DFT results

AuCdP₃ [C2/m], -3% biaxial strain in the (010) plane, other dimensions held by DFT-PBEsol => mean distance to the nearest neighbour 2.289 Å, shortest distance from P to its first shell of neighbours 2.176 Å, longest distance from P to its first shell of neighbours 2.560 Å
Mn₂Sb₂Te₅ [P-3m1], +3% shear strain between [1-100] and [0001] by rev-vdW-DF2 => mean distance to the nearest neighbour 2.898 Å, shortest distance from Mn to its first shell of neighbours 2.834 Å, longest distance from Mn to its first shell of neighbours 2.926 Å
rock-salt NbC [Fm-3m], on the lattice of NbN by DFT-PBE => mean distance to the nearest neighbour 2.209 Å, mean distance from the C site to its 6 nearest neighbours 2.209 Å
Cd2SeTe [R-3m], +2.4% biaxial strain in the (0001) plane, other dimensions held by DFT-PBEsol => mean distance to the nearest neighbour 2.925 Å, shortest distance from Te to its first shell of neighbours 3.028 Å, longest distance from Te to its first shell of neighbours 3.028 Å
trigonal Te [P3₁21], +2% biaxial strain in the (0001) plane by PBE+D3(BJ) (remark: doubtful) => mean distance to the nearest neighbour 2.926 Å, shortest distance from Te to its first shell of neighbours 2.926 Å, longest distance from Te to its first shell of neighbours 2.926 Å
ScAsSe2Te, sheet by DFT-PBE => mean distance to the nearest neighbour 2.751 Å, height between the outermost atoms 6.566 Å, lattice constant a 3.917 Å, mean distance from the As site to its 6 nearest neighbours 2.771 Å
Sn₂SiGe₃ [Imm2], +1% biaxial strain in the (001) plane, other dimensions held by DFT-PBEsol => mean distance to the nearest neighbour 2.538 Å, shortest distance from Ge to its first shell of neighbours 2.481 Å, longest distance from Ge to its first shell of neighbours 2.640 Å
V₂NiS₄ [C2/m], +1.12% shear strain between [100] and [010] by DFT-PBE => mean distance to the nearest neighbour 2.326 Å, shortest distance from V to its first shell of neighbours 2.300 Å, longest distance from V to its first shell of neighbours 2.861 Å
ordered AgCuSe₀.₅Te₀.₅ [P4mm], on the lattice of Na2Cu2SeTe by DFT-r2SCAN => mean distance to the nearest neighbour 2.700 Å, mean distance from the Ag site to its 9 nearest neighbours 2.942 Å
rock salt CsBr [Fm-3m], -4.5% biaxial strain in the (001) plane, other dimensions held by DFT-PBE => mean distance to the nearest neighbour 3.527 Å, shortest distance from Cs to its first shell of neighbours 3.527 Å, longest distance from Cs to its first shell of neighbours 3.693 Å
Nb₄TaCN₄ [P3m1], +6.75% shear strain between [11-20] and [0001] by DFT-PBE => mean distance to the nearest neighbour 2.171 Å, shortest distance from Ta to its first shell of neighbours 2.165 Å, longest distance from Ta to its first shell of neighbours 2.300 Å
PtCuCo [P6₃/mmc], on the lattice of CoCuIn by DFT-PBEsol => mean distance to the nearest neighbour 2.525 Å, mean distance from the Pt site to its 11 nearest neighbours 2.682 Å
Ti₆BSi₂ [P-62m], +3% shear strain between [1-100] and [0001] by DFT-PBE => mean distance to the nearest neighbour 2.482 Å, shortest distance from B to its first shell of neighbours 2.300 Å, longest distance from B to its first shell of neighbours 2.336 Å
MnTe, ultrathin sheet by DFT-PBE (remark: not the ground state) => mean distance to the nearest neighbour 2.562 Å, height between the outermost atoms 3.528 Å, lattice constant a 3.716 Å, mean distance from the Mn site to its 8 nearest neighbours 2.595 Å
HfSO4, sheet by DFT-PBEsol => mean distance to the nearest neighbour 1.569 Å, height between the outermost atoms 7.211 Å, lattice constant a 5.213 Å, lattice constant b 5.751 Å, mean distance from the Hf site to its 3 nearest neighbours 2.047 Å
ZrMoCS [P-6m2], +1% biaxial strain in the (0001) plane, other dimensions held by DFT-PBEsol => mean distance to the nearest neighbour 2.335 Å, shortest distance from C to its first shell of neighbours 2.155 Å, longest distance from C to its first shell of neighbours 2.316 Å
CuCaOSe [Cmcm], on the lattice of CaCuOS by DFT-PBE => mean distance to the nearest neighbour 2.194 Å, mean distance from the Se site to its 2 nearest neighbours 2.291 Å
Ru3WO8 [R-3], +2.4% biaxial strain in the (0001) plane, other dimensions held by DFT-PBEsol => mean distance to the nearest neighbour 2.004 Å, shortest distance from W to its first shell of neighbours 1.990 Å, longest distance from W to its first shell of neighbours 1.990 Å
W₂NbCN₂ [C2], +2.25% shear strain between [100] and [010] by DFT-PBEsol => mean distance to the nearest neighbour 2.167 Å, shortest distance from C to its first shell of neighbours 2.162 Å, longest distance from C to its first shell of neighbours 2.210 Å
Ni₂PdCo [Pmm2], +2.4% biaxial strain in the (010) plane, other dimensions held by DFT-PBEsol => mean distance to the nearest neighbour 2.507 Å, shortest distance from Ni to its first shell of neighbours 2.484 Å, longest distance from Ni to its first shell of neighbours 2.741 Å
Nb₅TaAs₂P₄ [Imm2], +1% biaxial strain in the (001) plane, other dimensions held by DFT-PBEsol => mean distance to the nearest neighbour 2.547 Å, shortest distance from Nb to its first shell of neighbours 2.524 Å, longest distance from Nb to its first shell of neighbours 2.614 Å
RuAg [P4/mmm], on the lattice of RuIr by DFT-PBEsol => mean distance to the nearest neighbour 2.682 Å, mean distance from the Ag site to its 12 nearest neighbours 2.685 Å
ordered Hf₀.₄Zr₀.₆O₂ [I4/mmm], +2% biaxial strain in the (001) plane, other dimensions held by DFT-PBEsol => mean distance to the nearest neighbour 2.212 Å, shortest distance from Hf to its first shell of neighbours 2.208 Å, longest distance from Hf to its first shell of neighbours 2.208 Å
ordered In₀.₂₅Al₀.₇₅P₀.₅As₀.₅ [Pmm2], +1.6% uniaxial strain along [100], other dimensions held by DFT-r2SCAN => mean distance to the nearest neighbour 2.440 Å, shortest distance from As to its first shell of neighbours 2.451 Å, longest distance from As to its first shell of neighbours 2.611 Å
Ag₃Ru₇ [P-6m2], on the lattice of Ru7Rh3 by DFT-PBEsol => mean distance to the nearest neighbour 2.594 Å, mean distance from the Ag site to its 12 nearest neighbours 2.725 Å
BiCuSCl₂ [Cmcm], -3% uniaxial strain along [010], other dimensions held by DFT-PBE => mean distance to the nearest neighbour 2.555 Å, shortest distance from Bi to its first shell of neighbours 2.719 Å, longest distance from Bi to its first shell of neighbours 3.177 Å
TaLaO₄ [P2/c], +2.25% shear strain between [001] and [010] by DFT-PBE => mean distance to the nearest neighbour 2.018 Å, shortest distance from Ta to its first shell of neighbours 1.886 Å, longest distance from Ta to its first shell of neighbours 2.242 Å
Zn₅AuAgMg₅ [Pm], -1.5% biaxial strain in the (010) plane, other dimensions held by DFT-PBEsol => mean distance to the nearest neighbour 2.739 Å, shortest distance from Zn to its first shell of neighbours 2.661 Å, longest distance from Zn to its first shell of neighbours 3.053 Å
Ga₃In₂ScN₆ [P31m], on the lattice of ScIn2Al3N6 by DFT-PBEsol => mean distance to the nearest neighbour 1.965 Å, mean distance from the Ga site to its 4 nearest neighbours 1.965 Å
ordered Mg₀.₅Cd₀.₅Cl₂, ultrathin sheet, +2% uniaxial strain in its plane, at right angles to a shortest lattice vector, other dimensions held by DFT-PBEsol => mean distance to the nearest neighbour 2.532 Å, height between the outermost atoms 2.802 Å, shortest distance from Cd to its first shell of neighbours 2.609 Å, longest distance from Cd to its first shell of neighbours 2.646 Å
RuVSi [F-43m], on the lattice of VNiSi by DFT-PBEsol => mean distance to the nearest neighbour 2.352 Å, mean distance from the Ru site to its 8 nearest neighbours 2.352 Å
ordered Sn₀.₂Si₀.₈C [R3m], -2.4% uniaxial strain along [1-100], other dimensions held by DFT-PBEsol => mean distance to the nearest neighbour 1.891 Å, shortest distance from Sn to its first shell of neighbours 2.040 Å, longest distance from Sn to its first shell of neighbours 2.182 Å